compound	case	theory	remark	result
TiO2(001) (anatase, hydroxylated, terminal OH at 4.7 nm⁻²)	surface Ti atom (bonded to 6 O; 1.4 Å below the adsorbate-free surface's top heavy atom) beside intact adsorbed Si(nPr)(OMe)3, coverage 0.78 per nm²	PBEsol ΔSCF on r2SCAN+rVV10 geometries	its lab check passed, but had no case like this; the real surface's full reconstruction is left out; its calibration, in a metal, may not carry over; less sure for a transition metal in a compound	Ti 2p3/2 core-level binding energy (CLBE, from the surface's pre-adsorption vacuum level, aligned to one measured peak) 462.88 eV
clean C54-TiSi2(001)	surface Ti atom (bonded to 8 Si, and to O of the adsorbate; 0.1 Å above the adsorbate-free surface's top heavy atom; one of 2 alike) beside intact adsorbed Si(OEt)4, coverage 0.64 per nm²	r2SCAN ΔSCF on r2SCAN+rVV10 geometries	its lab check passed, but had no case like this; the thin slab distorts; the surface is metastable, as it has a lower form; its calibration, in a metal, may not carry over	Ti 2p3/2 binding energy (referenced to the Fermi level, calibrated to one measured line) 454.20 eV
clean TiN(100)	surface Ti atom (bonded to 5 N, and to Cl of the adsorbate; 0.1 Å below the adsorbate-free surface's top heavy atom; one of 3 alike) beside reacted SiMeCl3 (split into CH3Cl2Si (on Ti) and Cl (on Ti)), coverage 0.86 per nm²	PBEsol ΔSCF on r2SCAN+rVV10 geometries	its lab check passed, but had no case like this; its calibration, in a metal, may not carry over; other products may be lower	Ti 2p3/2 binding energy (referenced to the Fermi level, calibrated to one measured line) 454.95 eV
TiN(001)/amorphous ZrO2/TiN(001) with an excess of 5.2 O atoms nm⁻²	Ti atom (bonded to 5 N at 2.00 to 2.16 Å and 1 F at 2.10 Å; bonded to the added F; in the electrode's outer plane) at F on O's site (1.9 Å into the amorphous ZrO2 from the electrode's outer plane) in a stack	PBEsol ΔSCF on r2SCAN geometries	atoms' shifts narrowly missed their lab check; one small model of the interface	Ti 2p3/2 BE (vs. EF, calibrated to one measured line) 455.92 eV; Ti 2p core-level shift relative to the mean binding energy inside the defect-free electrode 0.39 eV; Ti 2p ΔBE (initial-state part, ref. mean BE inside the electrode without the defect) 0.42 eV; final-state contribution to the Ti 2p core-level shift relative to the mean line inside the electrode without the defect -0.03 eV